amorphous HfO₂ surface with an OH density of 6.7 nm⁻², reaction HfCl4 → HfCl3* + Cl* at a full inhibitor layer of phenylphosphonic acid (bound by PhPO3H2 + OH* → PC6H5O3* + H* + H2O; 3.3 per nm²), less one molecule per cell,, 1.19 nm² of surface per supercell by optB88-vdW//r2SCAN+rVV10 (remark: not checked against measurements; in the adsorbed product the ligand only bridges to the surface; one patch of a glass that a learned potential made) -> reaction energy from the separated reactants to the adsorbed products -1.14 eV
pristine (100) surface of TiN, reaction [C3H3N2]* + Ru(tmm)(CO)3 → [C3H3N2]Ru(tmm)(CO)2* + CO (Ru(tmm)(CO)3 = tricarbonyl(trimethylenemethane)ruthenium) at a full inhibitor layer of imidazole (bound by imidazole → C3H3N2* + ½ H2; 3.9 per nm²), less one molecule per cell,, 1.78 nm² of surface per supercell by rev-vdW-DF2//r2SCAN+rVV10 (remark: not checked against measurements) -> reaction energy from the separated reactants to the adsorbed products -0.21 eV, reaction energy to the fully separated products, referenced to the separated reactants -0.44 eV